- orthorhombic TaNb3C4 [Pmm2, orthorhombic]: PBEsol lattice constant a 3.120 Å, lattice constant b 10.67 Å, lattice constant c 5.407 Å, density 9.364 g/cm³, mean distance to the nearest neighbour 2.210 Å, shortest distance from Nb to its first shell of neighbours 2.181 Å
- Hf3WO8 [Amm2]: PW91 (remark: doubtful) density of states within about 0.4 eV of the Fermi level 0.359 states/eV per atom
- SrCaTi2O6 [Cmcm], -2.25% biaxial strain in the (010) plane, other dimensions held: PBE calculated band gap 2.27 eV
- TaWO4 [P-6m2]: rev-vdW-DF2 energy of formation -2.24 eV per atom